Calculated properties

triclinic Na2BiS3 (P-1, No. 2) / r2SCAN / occupation n_6s per Bi atom 1.9 / barycentre of the filled part of the Bi 6s band referenced to the valence band edge E_v -10.15 eV / occupation n_6p per Bi atom 2.3 / occupation n_3p per S atom 4.8 / barycentre of the filled part of the S 3p band referenced to the valence band edge E_v -1.95 eV
Ba2NiSi3 (Fmmm) / r2SCAN / computed energy band gap 0.00 eV
KAg3TiS4 (P-43m) / r2SCAN+SOC / SO split-off energy 0.075 eV / SOC-induced valence-band spin splitting 0.00 meV / conduction-electron spin splitting 0.00 meV
orthorhombic YCuAl (Pnma, No. 62) / r2SCAN / occupation n_4d per Y atom 2.1 / centre of gravity of the occupied Y 4d states with respect to the Fermi energy -2.10 eV / occupation n_3d per Cu atom 9.7 / centre of gravity of the occupied Cu 3d states with respect to the Fermi energy -3.34 eV / occupation n_3p per Al atom 2.6 / centre of gravity of the occupied Al 3p states with respect to the Fermi energy -2.14 eV
tetragonal LaEu2SnN (P4/mmm, No. 123) / r2SCAN+rVV10 / ε_2 at 3 eV excluding the intraband (Drude) term 13 / ε_2 at 5 eV excluding the intraband (Drude) term 7.9
orthorhombic W2RhPt5 (Amm2, No. 38) / r2SCAN / reflectance (λ = 450 nm) 61 % / reflectance (λ = 550 nm) 58 % / reflectance (λ = 633 nm) 60 % / reflectance (λ = 650 nm) 61 %
trigonal MgSnF6 (P312, No. 149) / r2SCAN+SOC / SOC-induced valence-band spin splitting 0.00 meV / conduction-electron spin splitting 0.00 meV
triclinic C18H16Cl4N2O2 (P-1, No. 2) / HSE06 / computed direct gap E_g^dir 2.58 eV / computed band-gap energy (incl. SOC) 2.51 eV
Rb3Ag2SnCl9 (P-3m1) / r2SCAN+rVV10 / absorption cross section per unit volume of a small sphere in water from 400 to 700 nm 8.3 μm²/μm³ / absorption cross section per unit volume of a small sphere in water from 700 to 1350 nm 3.6 μm²/μm³
triclinic C10H14N3NaO5S (P-1, No. 2) / HSE06 / computed direct gap E_g^dir 3.51 eV / computed band-gap energy (incl. SOC) 3.48 eV
rhombohedral Cs4ThNp3Se8 (R-3m, No. 166) / r2SCAN+rVV10 / ΔE_f -1.80 eV atom⁻¹
perovskite PrRhO3 / r2SCAN / mean atoms-in-molecules (AIM) basin volume for Pr 16.0 Å3 / mean atoms-in-molecules (AIM) basin volume for Rh 11.7 Å3 / mean atoms-in-molecules (AIM) basin volume for O 11.4 Å3
tetragonal Ga2GeTe4 (I-4, No. 82) / HSE06 / computed direct gap E_g^dir 1.62 eV / computed band-gap energy (incl. SOC) 0.59 eV / computed lowest direct bandgap including spin-orbit interaction 1.51 eV
monoclinic BaWO3(SeO3) (P2_1/c, No. 14) / r2SCAN / ∂E_g/∂p -16.5 meV/GPa / computed V(dE_g/dV) 0.95 eV / computed direct-gap volume deformation potential a_V -0.08 eV / hydrostatic bulk modulus 57.6 GPa
trigonal CsInBiH (P3m1, No. 156) / r2SCAN+rVV10 shifted to the HSE06 gap / static refractive index n(0) 3.43 / ε_inf 11.7 / refractive index at 589 nm 3.10 / birefringence in the long-wavelength limit 1.383 / Δn(589 nm) 0.568 / direct absorption onset at α = 1 μm⁻¹ 0.47 eV
hexagonal Ba3Ir2NbO9 (P6_3/mmc, No. 194) / r2SCAN / ΔE_f -2.37 eV atom⁻¹